Compound  Space group  Theory  Result  experiment
KNaAl2S4  I-4  r²SCAN+rVV10  static k value 7.9  -
MgMo3SeS3  P-1  r²SCAN  magnetic moment 0.00 μB/atom  -
LiCo2Si  Fm-3m  GGA-PBEsol  magnetic moment 0.00 μB/atom  -
Zn2Sn2SbP3  Pmm2  r²SCAN+rVV10  ρ 4.98 g/cm3; energy relative to competing phases 38 meV/atom; atomisation energy per atom 3.15 eV atom⁻¹  -
thallium metavanadate (TlVO3)  Pbcm  HSE06+D3  calculated VBM–CBM gap 4.35 eV  -
MnNiP  P-62m  r²SCAN  E_form -0.64 eV atom⁻¹  -
Li2CdGeO4  I-42m  r²SCAN, averaged at 300 K  average effective mass of holes 2.35 m_0  -
LuScRh2  Fm-3m  r²SCAN  r2SCAN electron-phonon resistivity at 300 K in the lowest-resistivity direction 3.54 uOhm cm; resistivity anisotropy ρ_max/ρ_min (r2SCAN) 1; ρ_ph(77 K) from Ziman's formula with r2SCAN 0.61 uOhm cm; temperature coefficient of the phonon-limited resistivity at 300 K in r2SCAN 0.358 % per K; Drude momentum relaxation time at T = 300 K calculated with r²SCAN 58.6 fs; intraband plasma energy at the r2SCAN level 4.85 eV  -
Ba3Zr2Te2S5  I4/mmm  derived from perturbation theory for the dielectric response (r²SCAN)  greatest of the three principal refractive indices 2.99; max. principal BEC of Zr 8.03 e  -
PdTe5Se3  P3m1  r²SCAN+rVV10  mean absorption cross section per unit volume of a small sphere in water at wavelengths from 400 to 700 nm 9.6 μm² per μm³  -
SrCdZnP2  P21/m  r²SCAN  ρ 4.89 g/cm3; energy relative to competing phases 15 meV/atom; atomisation energy per atom 3.00 eV atom⁻¹  -
anti-CdI2-type dititanium oxide  -  r²SCAN  ρ 5.11 g/cm3; energy relative to competing phases 6 meV/atom; atomisation energy per atom 6.05 eV atom⁻¹; N(E_F) 0.31 per eV per atom  density 5 g/cm³ (hexagonal, X-ray density)
Ba2CePtO6  Fm-3m  r²SCAN  dω/dP of the highest-frequency Γ-point mode 7.90 cm⁻¹ per GPa; Gruneisen parameter of the highest-frequency Gamma-point phonon 1.68; pressure coefficient of the highest-frequency Raman mode 7.90 cm⁻¹ per GPa; minimum Grüneisen parameter of zone-center modes above 50 cm⁻¹ -7.43; bulk modulus under hydrostatic pressure 153 GPa; maximum phonon frequency ω_max at the Gamma point (no NAC) 722 1/cm  -
ErPt2B2C  I4/mmm  anisotropic Eliashberg theory in PBEsol  superconducting transition temperature from anisotropic Eliashberg theory 17.0 K  -
CsRbBr5Cl  Pmn21  a fit to the RPA's screening (on r²SCAN's bands)  screening parameter μ 1.17 Å⁻¹  -
PbSn2GeS4  R3m  r²SCAN  E_form -0.38 eV atom⁻¹  -